r2SCAN+rVV10 gives a (213)-oriented surface of tetragonal Li2BeSnTe4 (space group I-42m, No. 121) a surface energy of 0.5 J/m².
r2SCAN+D4 gives hexagonal GaGeSe (space group P63mc, No. 186) a bulk modulus of 36 GPa.
Meep, on r2SCAN predicts that Hf3CN (space group R-3) has a wire-grid extinction ratio at 193 nm of 27.1 dB and a wire-grid transmittance at 193 nm of 28 %.
HSE predicts that monoclinic Cu9Sc5Se12 (space group Pm, No. 6) has a calculated band gap of 1.0 eV.
r²SCAN predicts that tetragonal Zn(NH2)F (space group I4mm, No. 107) has a volume of 12 Å³ per atom.
r2SCAN+rVV10 gives rhombohedral nitrosonium hexafluorophosphate ((NO)(PF6)) (space group R3, No. 146) a calculated band gap of 2.9 eV.
r2SCAN+rVV10 predicts that wurtzite beryllium sulphide (space group P63mc, No. 186) has a density of 2.37 g/cm³, an energy above competing phases of 8 meV/atom and a cohesive energy of 4.71 eV/atom. In the lab, BeS (F-43m) shows a cohesive energy of 200 kcal/mol (four-coordinate structure). In the lab, BeS (ZnS type, F-43m) shows a density of 2.36 g/cm³.
r2SCAN+rVV10 gives the (120) surface of SiSF8 (space group P-4) a surface energy of 0.1 J/m².